At the r2SCAN ΔSCF level, an In atom (neighbours O at 2.13, 2.15, 2.18 and 2.31 Å; H at 1.78 Å; nearest metal Ga at 3.18 Å; 1.78 Å from the defect) at an O vacancy holding one H (charge -1; as H on metal; the missing O was bonded to 2 In and 2 Ga; nearest metals Ga at 2.3 Å, In at 2.3 Å, Ga at 2.5 Å, In at 2.7 Å and Ga at 2.8 Å) in indium gallium oxide (amorphous, 1 In per 1 Ga) (remark: not checked against measurements; a learned potential made the glass; it may ionize in a larger cell; metals trap two of the electrons, and in HSE06 such forms are almost never as stable as charge +1; without the cell's charged background, about 0.2 eV higher per unit of positive charge) shows an indium 3d core-level binding energy minus its mean value in the film without defects of -0.09 eV.